DFT results

At the r2SCAN level, MgPdC (space group P3) (remark: the magnetic order is undecided) shows a net magnetization of 0.03 μ_B/atom.
At the r2SCAN level, cubic Ni10Co12GeB6 (space group No. 225) shows a net magnetization of 0.75 μ_B/atom.
At the HSEsol level, tetragonal GaFeCu2S4 (space group No. 121) shows a net magnetization of 0.00 μ_B/atom.
According to r2SCAN+rVV10, orthorhombic NiMg3Sb (space group No. 55) has a net magnetization of 0.00 μ_B/atom.
According to r2SCAN, triclinic Hf2GaO4 (space group No. 1) has a net magnetization of 0.00 μ_B/atom.
At the r2SCAN+rVV10 level, orthorhombic Si2O3S (space group No. 63) shows a net magnetization of 0.00 μ_B/atom.
At the r2SCAN level, tetragonal CuPd4Ni4 (space group No. 107) (remark: the magnetic order is undecided) shows a net magnetization of 0.47 μ_B/atom.
According to r2SCAN, tetragonal Ir2RuW (space group No. 123) has a net magnetization of 0.00 μ_B/atom.
According to r2SCAN, NaTi(CN2)2 (space group R-3m) (remark: the magnetic order is undecided) has a net magnetization of 0.12 μ_B/atom.
At the r2SCAN level, SrFeAsO (space group P4/nmm) shows a net magnetization of 0.08 μ_B/atom.
At the r2SCAN level, trigonal Co4Nd2CaSr (space group No. 156) (remark: 4f moments left out) shows a net magnetization of 0.07 μ_B/atom.
At the r2SCAN+rVV10 level, orthorhombic SnAg2Te3 (space group No. 70) shows a net magnetization of 0.00 μ_B/atom.
According to r2SCAN, tetragonal Mn4Tm3CaC4 (space group No. 115) (remark: 4f moments left out) has a net magnetization of 0.00 μ_B/atom.
According to r2SCAN, monoclinic Cu2Nb2B (space group No. 15) has a net magnetization of 0.00 μ_B/atom.
According to r2SCAN+rVV10, tetragonal ScCa2AsS2 (space group No. 139) has a net magnetization of 0.00 μ_B/atom.
At the r2SCAN level, Nb4Rh3B6 (space group Cc) shows a net magnetization of 0.00 μ_B/atom.